PtGe<sub>2</sub>(110) [Pnnm]/TiPtGe(110) [F-43m] junction by r2SCAN+rVV10 => smallest cross-interface atomic separation 2.43 Å, interface dipole potential step ΔV 0.268 eV
TbAs(100) [Fm-3m]/CaSe(100) [Fm-3m] junction by r2SCAN+rVV10 => smallest cross-interface atomic separation 2.92 Å, interface dipole potential step ΔV 0.605 eV
Zr<sub>3</sub>Te(100) [I-4]/CaF<sub>2</sub>(110) [Fm-3m] junction by r2SCAN+rVV10 => smallest cross-interface atomic separation 2.23 Å, interface dipole potential step ΔV 1.78 eV
Fm-3m VN(100) on I-42d AgInTe2(001) by r2SCAN+rVV10 => smallest cross-interface atomic separation 2.85 Å, interface dipole potential step ΔV -1.97 eV
Fm-3m Pd(110) on P21/m TiS3(001) by r2SCAN+rVV10 => smallest cross-interface atomic separation 2.29 Å, interface dipole potential step ΔV -0.318 eV
Ag(100) [Fm-3m]/PbO(100) [Pbcm] junction by r2SCAN+rVV10 => smallest cross-interface atomic separation 2.92 Å, interface dipole potential step ΔV 0.924 eV
Pm-3m TmAu(100) on P42/mnm MgSb2O6(001), fit 2 by r2SCAN+rVV10 => smallest cross-interface atomic separation 2.07 Å, interface dipole potential step ΔV -1.26 eV
Ba<sub>2</sub>Nb<sub>5</sub>O<sub>9</sub>(001) [P4/mmm]/BaSnO<sub>3</sub>(100) [Pm-3m] junction, coincidence cell 2 by r2SCAN+rVV10 => smallest cross-interface atomic separation 2.51 Å, interface dipole potential step ΔV -1.55 eV
I4/mmm In(101) on I41/a BaWO4(101), fit 3 by r2SCAN+rVV10 => smallest cross-interface atomic separation 2.42 Å, interface dipole potential step ΔV 1.58 eV
Al(111) [Fm-3m]/C(111) [Fd-3m] junction, coincidence cell 4 by r2SCAN+rVV10 => smallest cross-interface atomic separation 2.05 Å
V<sub>3</sub>Sn(111) [Pm-3n]/BeO(10-10) [P6<sub>3</sub>mc] junction by r2SCAN+rVV10 => smallest cross-interface atomic separation 2.00 Å, interface dipole potential step ΔV 0.726 eV
Im-3m Ta(100) on P21/c HfO2(11-1) by r2SCAN+rVV10 => smallest cross-interface atomic separation 2.14 Å, interface dipole potential step ΔV 0.293 eV
ZrGe<sub>2</sub>(010) [Cmcm]/NaCl(100) [Fm-3m] junction by r2SCAN+rVV10 => smallest cross-interface atomic separation 2.82 Å, interface dipole potential step ΔV 1.54 eV
I4/mmm La2BiO2(103) on Fm-3m Rb2Te(110) by r2SCAN+rVV10 => smallest cross-interface atomic separation 2.75 Å, interface dipole potential step ΔV 0.512 eV
P21/m MoTe2(001) on Pmc21 AlGaN2(100) [wurtzite (11-20)], fit 3 by r2SCAN+rVV10 => smallest cross-interface atomic separation 3.00 Å, interface dipole potential step ΔV -0.351 eV
Pm-3m ScAl3(111) on P63/m Si3N4(10-10) by r2SCAN+rVV10 => smallest cross-interface atomic separation 1.91 Å, interface dipole potential step ΔV -0.512 eV